Simulation summary

## orthorhombic ordered Ta0.75Nb0.25C (space group Cmmm), lead on the tantalum site (Pb_Ta) (site 2 of 2), 1 in 12
optB88-vdW results
remark: doubtful: it includes the strain energy of another functional's geometry
substitution energy E_sub: 8.2 eV

## orthorhombic In3PAsSb (100) surface (space group Imm2), 6.5 Å film
DFT (PBEsol) results
remark: doubtful: the gap is so narrow that the bands may be crossed or inverted
computed band gap E_g: 0.1 eV